Simulation summary

Formula; System; Theory; Remark; Result
oxygen-doped GaAs (F-43m) with a dopant concentration of 8.1×10²⁰ atoms/cm³ (3.7% of the arsenic replaced); non-SOC calculation, ordered array of neutral impurities, host at its undoped r2SCAN lattice constants; HSE06 on r²SCAN geometries; "not checked against measurements; its carriers are neither clearly free nor bound"; energy of the L-point electron valley measured from the conduction-band edge, without doping 0.405 eV
tin-doped SiGe (F-43m) with a dopant concentration of 2.2×10²⁰ atoms/cm³ (0.926% of the silicon replaced); neutral dopants arranged periodically in an ordered alloy, fixed undoped r2SCAN cell, without spin-orbit interaction; LAK on r²SCAN geometries; not checked against measurements; "energy of the L-point electron valley measured from the conduction-band edge, without doping 0.451 eV; change in L-valley energy upon doping, measured from the conduction band edge -0.003 eV"
GaAs (F-43m) with Se on 3.7% of the As sites (8.1×10²⁰ cm⁻³); periodic array of neutral dopants, at the undoped r2SCAN lattice, no spin-orbit coupling; DFT (r2SCAN); not checked against measurements; "energy of the L-point electron valley measured from the conduction-band edge, without doping 0.410 eV; change in L-valley energy upon doping, measured from the conduction band edge 0.050 eV"
silicon-doped GaAs (F-43m) with a dopant concentration of 6.9×10²⁰ atoms/cm³ (3.12% of the gallium replaced); non-SOC calculation, ordered array of neutral impurities, host at its undoped r2SCAN lattice constants; DFT (r2SCAN); not checked against measurements; "energy of the L-point electron valley measured from the conduction-band edge, without doping 0.409 eV; change in L-valley energy upon doping, measured from the conduction band edge 0.012 eV"
SiGe (F-43m) with Sb on 0.926% of the Si sites (2.2×10²⁰ cm⁻³); ordered alloy, periodic array of neutral dopants, at the undoped r2SCAN lattice, no spin-orbit coupling; LAK on r²SCAN geometries; not checked against measurements; "energy of the L-point electron valley measured from the conduction-band edge, without doping 0.451 eV; change in L-valley energy upon doping, measured from the conduction band edge 0.009 eV"
beryllium-doped GaAs (F-43m) with a dopant concentration of 8.1×10²⁰ atoms/cm³ (3.7% of the gallium replaced); non-SOC calculation, ordered array of neutral impurities, host at its undoped r2SCAN lattice constants; HSE06 on r²SCAN geometries; not checked against measurements; "energy of the L-point electron valley measured from the conduction-band edge, without doping 0.405 eV; change in L-valley energy upon doping, measured from the conduction band edge -0.012 eV"
carbon-doped SiGe (F-43m) with a dopant concentration of 7.3×10²⁰ atoms/cm³ (3.12% of the silicon replaced); neutral dopants arranged periodically in an ordered alloy, fixed undoped r2SCAN cell, without spin-orbit interaction; DFT (r2SCAN); not checked against measurements; "energy of the L-point electron valley measured from the conduction-band edge, without doping 0.421 eV; change in L-valley energy upon doping, measured from the conduction band edge -0.062 eV"
indium-doped SiGe (F-43m) with a dopant concentration of 3.7×10²⁰ atoms/cm³ (1.56% of the germanium replaced); neutral dopants arranged periodically in an ordered alloy, fixed undoped r2SCAN cell, without spin-orbit interaction; LAK on r²SCAN geometries; not checked against measurements; "energy of the L-point electron valley measured from the conduction-band edge, without doping 0.451 eV; change in L-valley energy upon doping, measured from the conduction band edge -0.004 eV"
indium-doped SiGe (F-43m) with a dopant concentration of 8.7×10²⁰ atoms/cm³ (3.7% of the germanium replaced); neutral dopants arranged periodically in an ordered alloy, fixed undoped r2SCAN cell, without spin-orbit interaction; TASK on r²SCAN geometries; not checked against measurements; "energy of the L-point electron valley measured from the conduction-band edge, without doping 0.541 eV; change in L-valley energy upon doping, measured from the conduction band edge -0.001 eV"
boron-doped SiGe (F-43m) with a dopant concentration of 2.2×10²⁰ atoms/cm³ (0.926% of the germanium replaced); neutral dopants arranged periodically in an ordered alloy, fixed undoped r2SCAN cell, without spin-orbit interaction; TASK on r²SCAN geometries; not checked against measurements; "energy of the L-point electron valley measured from the conduction-band edge, without doping 0.541 eV; change in L-valley energy upon doping, measured from the conduction band edge -0.006 eV"
tin-doped GaAs (F-43m) with a dopant concentration of 6.9×10²⁰ atoms/cm³ (3.12% of the gallium replaced); non-SOC calculation, ordered array of neutral impurities, host at its undoped r2SCAN lattice constants; LAK on r²SCAN geometries; not checked against measurements; "energy of the L-point electron valley measured from the conduction-band edge, without doping 0.269 eV; change in L-valley energy upon doping, measured from the conduction band edge 0.026 eV"
GaAs (F-43m) with a substitutional beryllium concentration of 1.4×10²¹ cm⁻³ (6.25% of the gallium sublattice); non-SOC calculation, ordered array of neutral impurities, host at its undoped r2SCAN lattice constants; TASK on r²SCAN geometries; not checked against measurements; "energy of the L-point electron valley measured from the conduction-band edge, without doping 0.340 eV; change in L-valley energy upon doping, measured from the conduction band edge -0.056 eV"
SiGe (F-43m) with N on 0.926% of the Si sites (2.2×10²⁰ cm⁻³); ordered alloy, periodic array of neutral dopants, at the undoped r2SCAN lattice, no spin-orbit coupling; TASK on r²SCAN geometries; not checked against measurements; energy of the L-point electron valley measured from the conduction-band edge, without doping 0.541 eV
boron-doped SiGe (F-43m) with a dopant concentration of 3.7×10²⁰ atoms/cm³ (1.56% of the silicon replaced); neutral dopants arranged periodically in an ordered alloy, fixed undoped r2SCAN cell, without spin-orbit interaction; TASK on r²SCAN geometries; not checked against measurements; "energy of the L-point electron valley measured from the conduction-band edge, without doping 0.541 eV; change in L-valley energy upon doping, measured from the conduction band edge -0.020 eV"
aluminum-doped SiGe (F-43m) with a dopant concentration of 8.7×10²⁰ atoms/cm³ (3.7% of the germanium replaced); neutral dopants arranged periodically in an ordered alloy, fixed undoped r2SCAN cell, without spin-orbit interaction; DFT (r2SCAN); not checked against measurements; "energy of the L-point electron valley measured from the conduction-band edge, without doping 0.421 eV; change in L-valley energy upon doping, measured from the conduction band edge 0.014 eV"
SiGe (F-43m) with Bi on 3.7% of the Si sites (8.7×10²⁰ cm⁻³); ordered alloy, periodic array of neutral dopants, at the undoped r2SCAN lattice, no spin-orbit coupling; HSE06 on r²SCAN geometries; not checked against measurements; "energy of the L-point electron valley measured from the conduction-band edge, without doping 0.430 eV; change in L-valley energy upon doping, measured from the conduction band edge 0.001 eV"
cadmium-doped GaAs (F-43m) with a dopant concentration of 6.9×10²⁰ atoms/cm³ (3.12% of the gallium replaced); non-SOC calculation, ordered array of neutral impurities, host at its undoped r2SCAN lattice constants; TASK on r²SCAN geometries; not checked against measurements; "energy of the L-point electron valley measured from the conduction-band edge, without doping 0.337 eV; change in L-valley energy upon doping, measured from the conduction band edge 0.019 eV"
GaAs (F-43m) with a substitutional tellurium concentration of 1.4×10²¹ cm⁻³ (6.25% of the arsenic sublattice); non-SOC calculation, ordered array of neutral impurities, host at its undoped r2SCAN lattice constants; TASK on r²SCAN geometries; not checked against measurements; "energy of the L-point electron valley measured from the conduction-band edge, without doping 0.340 eV; change in L-valley energy upon doping, measured from the conduction band edge -0.035 eV"
tin-doped SiGe (F-43m) with a dopant concentration of 3.7×10²⁰ atoms/cm³ (1.56% of the germanium replaced); neutral dopants arranged periodically in an ordered alloy, fixed undoped r2SCAN cell, without spin-orbit interaction; HSE06 on r²SCAN geometries; not checked against measurements; "energy of the L-point electron valley measured from the conduction-band edge, without doping 0.427 eV; change in L-valley energy upon doping, measured from the conduction band edge 0.002 eV"
carbon-doped SiGe (F-43m) with a dopant concentration of 7.3×10²⁰ atoms/cm³ (3.12% of the germanium replaced); neutral dopants arranged periodically in an ordered alloy, fixed undoped r2SCAN cell, without spin-orbit interaction; HSE06 on r²SCAN geometries; not checked against measurements; "energy of the L-point electron valley measured from the conduction-band edge, without doping 0.427 eV; change in L-valley energy upon doping, measured from the conduction band edge -0.031 eV"
beryllium-doped GaAs (F-43m) with a dopant concentration of 6.9×10²⁰ atoms/cm³ (3.12% of the gallium replaced); non-SOC calculation, ordered array of neutral impurities, host at its undoped r2SCAN lattice constants; DFT (r2SCAN); not checked against measurements; "energy of the L-point electron valley measured from the conduction-band edge, without doping 0.409 eV; change in L-valley energy upon doping, measured from the conduction band edge -0.019 eV"
SiGe (F-43m) with a substitutional aluminum concentration of 1.5×10²¹ cm⁻³ (6.25% of the germanium sublattice); neutral dopants arranged periodically in an ordered alloy, fixed undoped r2SCAN cell, without spin-orbit interaction; LAK on r²SCAN geometries; not checked against measurements; "energy of the L-point electron valley measured from the conduction-band edge, without doping 0.450 eV; change in L-valley energy upon doping, measured from the conduction band edge 0.068 eV"
gallium-doped SiGe (F-43m) with a dopant concentration of 3.7×10²⁰ atoms/cm³ (1.56% of the silicon replaced); neutral dopants arranged periodically in an ordered alloy, fixed undoped r2SCAN cell, without spin-orbit interaction; DFT (r2SCAN); not checked against measurements; "energy of the L-point electron valley measured from the conduction-band edge, without doping 0.421 eV; change in L-valley energy upon doping, measured from the conduction band edge -0.003 eV"
phosphorus-doped SiGe (F-43m) with a dopant concentration of 8.7×10²⁰ atoms/cm³ (3.7% of the silicon replaced); neutral dopants arranged periodically in an ordered alloy, fixed undoped r2SCAN cell, without spin-orbit interaction; HSE06 on r²SCAN geometries; not checked against measurements; "energy of the L-point electron valley measured from the conduction-band edge, without doping 0.430 eV; change in L-valley energy upon doping, measured from the conduction band edge -0.055 eV"
gallium-doped SiGe (F-43m) with a dopant concentration of 7.3×10²⁰ atoms/cm³ (3.12% of the silicon replaced); neutral dopants arranged periodically in an ordered alloy, fixed undoped r2SCAN cell, without spin-orbit interaction; LAK on r²SCAN geometries; not checked against measurements; "energy of the L-point electron valley measured from the conduction-band edge, without doping 0.451 eV; change in L-valley energy upon doping, measured from the conduction band edge 0.008 eV"
nitrogen-doped SiGe (F-43m) with a dopant concentration of 8.7×10²⁰ atoms/cm³ (3.7% of the silicon replaced); neutral dopants arranged periodically in an ordered alloy, fixed undoped r2SCAN cell, without spin-orbit interaction; HSE06 on r²SCAN geometries; not checked against measurements; "energy of the L-point electron valley measured from the conduction-band edge, without doping 0.430 eV; change in L-valley energy upon doping, measured from the conduction band edge 0.121 eV"
GaAs (F-43m) with Si on 3.7% of the As sites (8.1×10²⁰ cm⁻³); periodic array of neutral dopants, at the undoped r2SCAN lattice, no spin-orbit coupling; DFT (r2SCAN); not checked against measurements; "energy of the L-point electron valley measured from the conduction-band edge, without doping 0.410 eV; change in L-valley energy upon doping, measured from the conduction band edge -0.027 eV"
SiGe (F-43m) with Sb on 3.7% of the Ge sites (8.7×10²⁰ cm⁻³); ordered alloy, periodic array of neutral dopants, at the undoped r2SCAN lattice, no spin-orbit coupling; LAK on r²SCAN geometries; not checked against measurements; "energy of the L-point electron valley measured from the conduction-band edge, without doping 0.451 eV; change in L-valley energy upon doping, measured from the conduction band edge 0.012 eV"
SiGe (F-43m) with Bi on 1.56% of the Ge sites (3.7×10²⁰ cm⁻³); ordered alloy, periodic array of neutral dopants, at the undoped r2SCAN lattice, no spin-orbit coupling; HSE06 on r²SCAN geometries; not checked against measurements; "energy of the L-point electron valley measured from the conduction-band edge, without doping 0.427 eV; change in L-valley energy upon doping, measured from the conduction band edge 0.011 eV"
SiGe (F-43m) with N on 1.56% of the Ge sites (3.7×10²⁰ cm⁻³); ordered alloy, periodic array of neutral dopants, at the undoped r2SCAN lattice, site symmetry 3m, no spin-orbit coupling; DFT (r2SCAN); not checked against measurements; energy of the L-point electron valley measured from the conduction-band edge, without doping 0.421 eV
bismuth-doped GaAs (F-43m) with a dopant concentration of 6.9×10²⁰ atoms/cm³ (3.12% of the arsenic replaced); non-SOC calculation, ordered array of neutral impurities, host at its undoped r2SCAN lattice constants; HSE06 on r²SCAN geometries; not checked against measurements; "energy of the L-point electron valley measured from the conduction-band edge, without doping 0.411 eV; change in L-valley energy upon doping, measured from the conduction band edge 0.000 eV"
SiGe (F-43m) with a substitutional thallium concentration of 1.5×10²¹ cm⁻³ (6.25% of the silicon sublattice); neutral dopants arranged periodically in an ordered alloy, fixed undoped r2SCAN cell, without spin-orbit interaction; HSE06 on r²SCAN geometries; not checked against measurements; "energy of the L-point electron valley measured from the conduction-band edge, without doping 0.426 eV; change in L-valley energy upon doping, measured from the conduction band edge 0.033 eV"